formula & symmetry & system & functional & remark & result \\
\hline
ZnSnAsSb(11-20) & R3m & 10.6 Å thick film & DFT (r2SCAN) & - & ionization potential (IP) 5.01 eV \\
Li2ZnGe(110) & F-43m & 8.6 Å thick film & PBE+D3(BJ) & - & N(E) within ~0.2 eV of E_F 0.101 states/eV per atom \\
ordered Sn0.5Ge0.5Sb(110) & I-42d & 8.6 Å thick film & DFT (r2SCAN) & doubtful: it includes the strain energy of another functional's geometry & surface formation energy 0.30 J/m^2 \\
IrMoO5(010) & Amm2 & 9.8 Å thick film & DFT (PBE) & - & surface formation energy 0.63 J/m^2 \\
In2GaP3(11-20) & P3m1 & 10.1 Å thick film & DFT (PBEsol) & - & ionization potential (IP) 5.24 eV \\
hexagonal WSi2 & P6222 & Ga substituting for Si, 1 in 18 & DFT (r2SCAN) & - & ΔE_sub 0.10 eV \\
ordered Na0.5Li0.5TaO2 & P-3m1 & neutral sodium antisite on the tantalum site, -0.8% biaxial strain in the (0001) plane, 32-atom supercell & DFT (r2SCAN) & - & net magnetic moment of the simulation cell (spin only) 2.021 μ_B; largest atomic spin magnetic moment 0.391 μ_B \\
GaNbO4(100) & I-4m2 & 7.6 Å thick film & BLYP & - & ionization potential (IP) 6.95 eV \\
MgSn5O6 & Pm & sheet, 2 layers & PBE+D3(BJ) & - & energy of cleavage 0.50 J/m^2 \\
ordered Ta0.5Nb0.5C(010) & C2/m & 6.3 Å thick film & DFT (PBE) & - & N(E) within ~0.2 eV of E_F 0.417 states/eV per atom \\
YRe2SiB & Cmcm & - & MACE-MPA-0 (machine-learned potential) & - & ΔH_f -0.48 eV per atom \\
ordered Mn2RuSi0.5Ge0.5 & P-4m2 & - & DFT (PBEsol) & doubtful: the average over energy may be far from the value at the Fermi level itself, and can even change the other way & spin polarisation near the Fermi level 72.92 % \\